DFT results

Compound; Space group; Theory; Lowest zone-center optical phonon frequency (negative if imaginary) [1/cm]; Mean electronic dielectric constant ε∞; Static refractive index n(0) averaged over directions; Birefringence (ne − no)
InB3N4; P-43m, No. 215; PBE; 268.6; 5.636; 2.374; 0.000